Simulation summary

## monoclinic Mn₂(CO₃)F₂ in C2
a study of an altermagnet's splitting in HSE06 (with r2SCAN's k-mesh correction) results
mean altermagnetic splitting in HSE06: 0.055 eV

## double perovskite Ca₂CrOsO₆
a test of r2SCAN's magnetic order (no splitting calculated) results
mean altermagnetic splitting in HSE06: 0.000 eV

## orthorhombic Cs₂CuBr₄ in Pnma
a test of r2SCAN+rVV10's magnetic order (no splitting calculated) results
mean altermagnetic splitting in HSE06: 0.000 eV

## CoF2 in P42/mnm
a study of an altermagnet's splitting in HSE06 (with r2SCAN+U's k-mesh correction) results
mean altermagnetic splitting in HSE06: 0.021 eV

## tetragonal K₄AlCr₂F₁₂ in P4₂/mmc
a test of r2SCAN+U's magnetic order (no splitting calculated) results
mean altermagnetic splitting in HSE06: 0.000 eV

## monoclinic Na₃TiCl₆ in P2₁/c
a test of r2SCAN+U+rVV10's magnetic order (no splitting calculated) results
mean altermagnetic splitting in HSE06: 0.000 eV

## Y4MnFe3O12 in P21/c
a test of r2SCAN's magnetic order (no splitting calculated) results
mean altermagnetic splitting in HSE06: 0.000 eV

## Ba2PrMoO6 in C2/m
a test of r2SCAN+U's magnetic order (no splitting calculated) results
mean altermagnetic splitting in HSE06: 0.000 eV

## NaV2F5 in I4mm
a study of an altermagnet's splitting in HSE06 (with r2SCAN+U's k-mesh correction) results
remark: from a coarse k-mesh
mean altermagnetic splitting in HSE06: 0.210 eV

## CrVO4 in Pnma
a study of an altermagnet's splitting in HSE06 (with r2SCAN+U's k-mesh correction) results
remark: from a coarse k-mesh
mean altermagnetic splitting in HSE06: 0.019 eV

## tetragonal MnNbO₄ in I4₁md
a test of r2SCAN's magnetic order (no splitting calculated) results
mean altermagnetic splitting in HSE06: 0.000 eV

## orthorhombic FePO₄ in Cmcm
a study of an altermagnet's splitting in HSE06 (with r2SCAN+rVV10's k-mesh correction) results
remark: from a coarse k-mesh
mean altermagnetic splitting in HSE06: 0.035 eV

## rruffite (Ca₂Cu(AsO₄)₂·2H₂O)
a test of r2SCAN's magnetic order (no splitting calculated) results
mean altermagnetic splitting in HSE06: 0.000 eV

## monoclinic NiTa₂O₆ in P2₁/c
a test of r2SCAN+U's magnetic order (no splitting calculated) results
mean altermagnetic splitting in HSE06: 0.000 eV

## orthorhombic CdMnCl₄ in Fdd2
a study of an altermagnet's splitting in HSE06 (with r2SCAN+U+rVV10's k-mesh correction) results
mean altermagnetic splitting in HSE06: 0.052 eV

## orthorhombic LiTiCl₃ in Fddd
a test of r2SCAN+U+rVV10's magnetic order (no splitting calculated) results
mean altermagnetic splitting in HSE06: 0.000 eV